Calculated properties

As hopping along Sn(for Si¹⁺)-Si¹⁺-O at a Si(110)/SiO2 interface, model A (entry 29: Si-Si 2.38 Å, Si-O-Si 143°) at -1.2% strain was studied in PET-MAD (a learned potential), where its defect formation energy relative to the atom in c-Si equals 2.72 eV and its energy change ΔE of the diffusion jump equals 1.10 eV.
Zn migration along O–Si⁴⁺–O at the Si(001)/SiO₂ interface (model A, site 15, Si–O–Si angles 140° and 139°) was studied in DFT-HSE06, where its defect formation energy relative to the atom in c-Si equals 0.719 eV and its migration energy equals 1.49 eV.
Within r2SCAN (VASP, on a learned potential's structure), Al migration along O–Si⁴⁺–O at the Si(111)/SiO₂ interface (model A, site 2, Si–O–Si angles 117° and 120°) is found to have a defect formation energy relative to the atom in c-Si of 2.80 eV and an energy change ΔE of the diffusion jump of 0.371 eV.
an elementary silicon diffusion step along the O–Si⁴⁺–O linkage in model A of the Si(111)–SiO₂ boundary with +5.0% applied strain (around site 29, Si–O–Si = 148° and 131°) was studied in PET-MAD (a learned potential), where its defect formation energy relative to the atom in c-Si equals 1.96 eV and its migration energy equals 2.82 eV.